Calculated properties

[binary-encounter-Bethe (BEB) theory on G0W0 levels//ωB97X-D3(BJ)] gaseous GeCl3(OiPr), name: trichloro(isopropoxy)germane (remark: not checked against measurements): Maxwellian EII rate coefficient at kT_e = 2 eV = 3e-16 m³/s, Maxwellian EII rate coefficient at kT_e = 3 eV = 3.2e-15 m³/s, Maxwellian EII rate coefficient at kT_e = 5 eV = 2.6e-14 m³/s, Maxwellian EII rate coefficient at kT_e = 10 eV = 1.5e-13 m³/s
[ωB97M-V/SMD//B3LYP-D4] aqueous-phase Si–H bond scission by H2O with H₃PO₄ assistance in the Si model cluster Si(SiH₃)F₂-H, associative attack at 1 molar etchant, with 3 more water molecules included explicitly (remark: this method missed its lab check): Gibbs energy of activation at 25 °C taken as the largest increase from the reactants or any preceding minimum = 72.0 kJ mol⁻¹, log10 k (Eyring, per bond, k in s⁻¹, 25 °C, 1 M etchant) = 0.2, base-10 logarithm of the second-order rate constant per bond in L/(mol·s) from the Eyring equation at 25 °C and infinite dilution = 0.2
[HSE06 on r2SCAN geometries] Ga-Zn-O in the amorphous phase (Ga:Zn at. ratio 2:1), O atom (bonded to 2 Ga and 1 Zn; 3.19 Å from the defect) at an O vacancy (charge +2; the missing O was bonded to 2 Ga and 1 Zn; nearest metals Ga at 1.9 Å, Ga at 2.0 Å, Zn at 2.0 Å, Zn at 3.2 Å and Ga at 3.3 Å) (remark: such values missed their lab check; a learned potential made the glass; includes a lasting rearrangement of the glass): C_Q(¹⁷O) = 5.10 MHz
[LAK on r2SCAN geometries] GaSb (F-43m) with a substitutional selenium concentration of 1.1×10²¹ cm⁻³ (6.25% of the antimony sublattice), neutral dopants in a periodic supercell, lattice constants fixed at the undoped r2SCAN+rVV10 values, without SOC (remark: the same calculation in HSE06 missed its lab check; the sampled k-points may miss some valleys): optical band gap widening (undoped host, same electron concentration, jellium background) = 0.605 eV, m*_opt (undoped host + jellium, same electron concentration) = 0.211 m_0, unscreened plasma frequency of the undoped host with the same number of electrons in a jellium background = 2.68 eV
[HSE06] amorphous Al2O3 on amorphous InGa3Zn2O8, Al atom (bonded to 4 O at 1.79 to 2.11 Å and 1 N at 1.84 Å; bonded to the added N; 3.6 Å into the amorphous Al2O3 from the interface) at an O vacancy with added N (charge -1; 5.4 Å into the amorphous Al2O3 from the interface) in a stack (remark: one small model of the interface; includes a wider rearrangement of the stack): IAO-derived net atomic charge q(Al) in the ground state = 1.25 e
[r2SCAN+rVV10] clean RuAl(110), C atom (bonded to 3 H and Pt; one of 2 alike) of intact adsorbed Pt(MeCp)Me3, surface coverage 1.00 nm⁻² (remark: partly dissociated, with a bond stretched by over 18%; at best metastable, as a reacted form is lower): shortest C–H bond = 1.09 Å, distance from C to its farthest bonded H neighbor = 1.10 Å, bonded C–Pt distance = 2.09 Å, height above the topmost non-hydrogen atom of the adsorbate-free surface = 3.2 Å
[PBEsol on r2SCAN geometries] hexagonal zirconium diboride (space group P6/mmm), vacancy-mediated Bi diffusion, Zr-site species + V_Zr pair, chemical-potential range cut off by elemental precipitation or spontaneous vacancies, stability against other compounds not imposed (remark: the same calculation in r2SCAN missed its lab check; may not be converged with the cell's size; an upper bound; diffusion in real samples may be far faster): Ea for diffusion, equilibrium cv, Zr-rich = 10.69 eV, Ea for diffusion, equilibrium cv, B-rich = 7.45 eV
[HISS + one-dimensional multiphonon theory with HSE06 coupling] diamond-cubic germanium, substitutional In impurity complexed with a substitutional Ga impurity, spin state with total moment 1 μB for defect charge -1 and 0 μB for defect charge -2 (remark: the pair isn't bound at some charges; from an extrapolated curve; other routes probably dominate; such values missed their lab check badly, and real capture can be far faster): direct NMP hole capture cross section, 300 K, charge state -2 = 1.1e-16 cm²
[r2SCAN on r2SCAN+rVV10 geometries] bare Pt(111) slab, N atom (bonded to 2 C and Hf, and to Pt of the surface; one of 2 alike) of intact adsorbed Hf(NMe2)4, surface coverage 0.94 nm⁻²: ground-state QTAIM charge of N = -1.09 e, net Bader charge of the core-ionized nitrogen atom, core-hole charge included = -1.14 e, change in adsorbate Bader electron population from the ground state to the core-hole state (overestimates electron transfer) = 0.71
[LAK ΔSCF on r2SCAN geometries] amorphous In-Ga-Zn oxide (In:Ga:Zn = 1:2:1), Ga atom (with a share of the trapped electrons; neighbours O at 1.90, 1.98 and 2.07 Å; nearest metal Zn at 2.58 Å; 1.57 Å from the defect) at an O vacancy holding one H (charge -1; as H on metal; the missing O was bonded to 1 In, 1 Ga and 1 Zn; nearest metals Ga at 1.6 Å, Zn at 1.7 Å, In at 2.5 Å, Zn at 3.2 Å and Ga at 3.2 Å) (remark: not checked against measurements; a learned potential made the glass; metals trap two of the electrons, and in HSE06 such forms are almost never as stable as charge +1; without the cell's charged background, about 0.2 eV higher per unit of positive charge): Ga 2p core-level shift (CLS) from the mean Ga binding energy in the pristine film = -0.51 eV
[PBEsol on r2SCAN geometries] hexagonal vanadium nitride (space group P6̄m2), vacancy-mediated Ta diffusion, on the V sublattice, in a pair with one V vacancy (remark: not checked against measurements; activation energies built on it missed their lab check): barrier to migration parallel to the (001) plane = 3.24 eV, upper-bound activation energy for migration in three dimensions = 3.75 eV, highest transition-state energy among the impurity hops, referenced to the ground-state impurity–vacancy complex = 3.24 eV
[rev-vdW-DF2//r2SCAN+rVV10] clean Si(111)-(2×2) with adatoms, reaction B(CH3)3(g) → B(CH3)2* + CH3* (dissociative adsorption; B(CH3)2 goes to the Si rest atom and CH3 to the Si adatom) at an adatom and the nearest rest atom (bare Si and bare Si), 1.54 nm² supercell (remark: r2SCAN+rVV10 missed its lab check on barriers): activation energy from the adsorbed state = 0.87 eV, relative energy of the transition state (zero = separated reactants) = 0.19 eV, backward reaction barrier = 1.73 eV, maximum uphill energy along the reaction pathway, from any state to any later one = 0.87 eV